{"compound": "m-HfO2", "system": "Sc–Si complex (Sc_Hf–Si_Hf), charge 0, spin 1/2, about C1 symmetry, nucleus: Si with 5 O at 1.67 to 1.84 Å, part of the defect, 1.73 Å from the atom with the most spin", "method": "DD-PBE0 on HSE06 geometries", "remark": "a lower, rearranged state exists", "Voronoi spin population of the atom [electrons]": -0.004}